Simulation summary

Compound; Symmetry; System; Method; Remark; Result; experiment
Pd2HgAg; C2/m, No. 12; +2% biaxial strain in the (010) plane; PBE; -; "total DOS at the Fermi energy 0.479 states/eV per atom; average Fermi velocity 6.199 10⁵ m/s; elastic strain energy 7.487 meV/atom; average in-plane stress (tensile positive) 3.332 GPa"; -
Ag2CaNI; P4/mmm, No. 123; on the lattice of Na2CaNI; LAK; -; total DOS at the Fermi energy 0.022 states/eV per atom; -
ReWS2Se2; P-6m2, No. 187; -1% uniaxial strain along [1-100]; PBE+D3(BJ); -; "total DOS at the Fermi energy 0.357 states/eV per atom; elastic strain energy 1.076 meV/atom; uniaxial stress (tension positive) -1.892 GPa"; -
TaNbN2; P-6m2; at 12 GPa; revPBE; -; "total DOS at the Fermi energy 0.175 states/eV per atom; average Fermi velocity 4.874 10⁵ m/s"; -
PtSeTe; P3m1; at 3 GPa; optB88-vdW; -; total DOS at the Fermi energy 0.346 states/eV per atom; -
TiNbGe2; Amm2, No. 38; +1.5% biaxial strain in the (100) plane; PBEsol; -; "total DOS at the Fermi energy 0.563 states/eV per atom; average Fermi velocity 4.841 10⁵ m/s; elastic strain energy 4.767 meV/atom; average in-plane stress (tensile positive) 2.886 GPa"; -
Ti2S3O; Amm2, No. 38; -1.6% uniaxial strain along [010]; r2SCAN; -; total DOS at the Fermi energy 0.065 states/eV per atom; -
La3ScAg4; Im-3m, No. 229; -; vdW-DF-C09; -; total DOS at the Fermi energy 0.936 states/eV per atom; -
TiCr3O6; R3, No. 146; -; PBEsol; -; "total DOS at the Fermi energy 0.383 states/eV per atom; near-EF spin polarization -100 %; highest spin magnetic moment among all atomic sites 2.163 Bohr magnetons"; -
Nb3CrN4; Imm2; -; RPBE; -; total DOS at the Fermi energy 0.371 states/eV per atom; -
cubic SrNbO3; -; -; SCAN; doubtful: the k-mesh, or the interpolation on it, may be too coarse; total DOS at the Fermi energy 0.253 states/eV per atom; -
rock-salt titanium nitride; Fm-3m, No. 225; -; PBE; -; "total DOS at the Fermi energy 0.432 states/eV per atom; average Fermi velocity 6.998 10⁵ m/s; GH 189.8 GPa; modulus of elasticity (Hill average) 464.0 GPa; elastic tensor component C11 585.3 GPa; elastic tensor component C12 125.7 GPa"; shear modulus = 210 GPa (polycrystal, 298 K), Young's modulus = 450 GPa (298 K), C11 = 625 GPa (cubic), C12 = 165 GPa (cubic)
ScZn3Ag4; Im-3m, No. 229; -; vdW-DF2; -; total DOS at the Fermi energy 0.541 states/eV per atom; -
Ga2PSb; P3m1; -; LDA; -; total DOS at the Fermi energy 0.067 states/eV per atom; -
Ru4C; Pm-3m; -; PBE; -; total DOS at the Fermi energy 1.233 states/eV per atom; -
zeta′-Ag2Ga; -; at 6 GPa; PBEsol; doubtful; total DOS at the Fermi energy 0.317 states/eV per atom; -
Ti4GaAl3; Pmmm; -; optB86b-vdW; -; total DOS at the Fermi energy 0.873 states/eV per atom; -
VRuO4; Cmmm, No. 65; +1.2% uniaxial strain along [001]; r2SCAN; -; total DOS at the Fermi energy 0.626 states/eV per atom; -
Gd3CeO4; Amm2; -; r2SCAN; -; "total DOS at the Fermi energy 0.413 states/eV per atom; near-EF spin polarization 61.67 %; highest spin magnetic moment among all atomic sites 7.028 Bohr magnetons"; -
Zr3TiSnAl3; Pm; on the lattice of Zr3TiGaAl3; PBEsol; doubtful; total DOS at the Fermi energy 0.584 states/eV per atom; -
PtCoGeSi; Pmn21, No. 31; -; r²SCAN+rVV10; -; total DOS at the Fermi energy 0.158 states/eV per atom; -
CuCoPtNi; Pmmm, No. 47; -; vdW-DF-C09; -; "total DOS at the Fermi energy 1.390 states/eV per atom; average Fermi velocity 2.529 10⁵ m/s; near-EF spin polarization -62.77 %; highest spin magnetic moment among all atomic sites 1.637 Bohr magnetons"; -
Ta2MoIn; Fm-3m, No. 225; -; LDA; -; "total DOS at the Fermi energy 1.508 states/eV per atom; average Fermi velocity 2.352 10⁵ m/s"; -
ZnSiPAs; R3m; -3% biaxial strain in the (0001) plane, other dimensions held; PBEsol; -; "total DOS at the Fermi energy 0.320 states/eV per atom; average Fermi velocity 4.908 10⁵ m/s"; -
BaMnPbAs; Imm2, No. 44; -; vdW-DF-cx; -; "total DOS at the Fermi energy 0.516 states/eV per atom; highest spin magnetic moment among all atomic sites 3.682 Bohr magnetons"; -
InGaAsSb; R3m; -; PBE; -; total DOS at the Fermi energy 0.097 states/eV per atom; -
Ba2CuTe3; P-6; at 8 GPa; PBE+D3(BJ); doubtful; total DOS at the Fermi energy 0.209 states/eV per atom; -
TiSiTe2; Pmm2, No. 25; at 4.5 GPa; PBE; -; total DOS at the Fermi energy 0.516 states/eV per atom; -
TaGe; P63/mmc, No. 194; -; r2SCAN; doubtful; "total DOS at the Fermi energy 0.841 states/eV per atom; average Fermi velocity 3.913 10⁵ m/s"; -
Cs2AuSbCl6; P4/mmm, No. 123; -; r²SCAN+SOC; doubtful: the k-mesh, or the interpolation on it, may be too coarse; total DOS at the Fermi energy 0.114 states/eV per atom; -
HfMoN2; P-3m1, No. 164; -; AM05; -; "total DOS at the Fermi energy 0.238 states/eV per atom; average Fermi velocity 3.936 10⁵ m/s"; -
LuAuSn; P63mc, No. 186; at 1.5 GPa; WC; -; total DOS at the Fermi energy 0.145 states/eV per atom; -